Calculated properties

According to DFT-r2SCAN, a GaN channel with an a-Ga2Ge2O7 dielectric (remark: a learned potential made the glass) has a volumetric mass density of the gate dielectric of 4.06 g/cm^3 and a gate dielectric optical permittivity ε_opt of 2.83. At the DFT-r2SCAN level, a GaN channel with an a-SiO1.45N0.36 dielectric (remark: a learned potential made the glass) shows a volumetric mass density of the gate dielectric of 2.41 g/cm^3 and a gate dielectric optical permittivity ε_opt of 2.47. According to DFT-r2SCAN, a GaN channel with an a-Si0.9Hf0.1O2 dielectric (remark: a learned potential made the glass) has a volumetric mass density of the gate dielectric of 2.78 g/cm^3 and a gate dielectric optical permittivity ε_opt of 2.25. At the DFT-r2SCAN level, a GaN channel with an a-Sr0.7Zr0.3O1.3 dielectric (remark: a learned potential made the glass) shows a volumetric mass density of the gate dielectric of 4.43 g/cm^3 and a gate dielectric optical permittivity ε_opt of 3.36. According to DFT-r2SCAN, amorphous Zn0.6Sn0.4O1.4 on GaN (remark: a learned potential made the glass) has a volumetric mass density of the gate dielectric of 5.93 g/cm^3 and a gate dielectric optical permittivity ε_opt of 4.16. According to DFT-r2SCAN, a 4H-SiC channel with an a-Si0.8La0.2O1.9 dielectric (remark: a learned potential made the glass) has a volumetric mass density of the gate dielectric of 3.15 g/cm^3 and a gate dielectric optical permittivity ε_opt of 2.52. At the DFT-r2SCAN level, amorphous Hf0.7Si0.3O2 on 4H-SiC (remark: a learned potential made the glass) shows a volumetric mass density of the gate dielectric of 6.66 g/cm^3 and a gate dielectric optical permittivity ε_opt of 3.37. At the DFT-r2SCAN level, a GaN channel with an a-Sc0.8Nb0.2O1.7 dielectric (remark: a learned potential made the glass) shows a volumetric mass density of the gate dielectric of 3.69 g/cm^3 and a gate dielectric optical permittivity ε_opt of 4.03.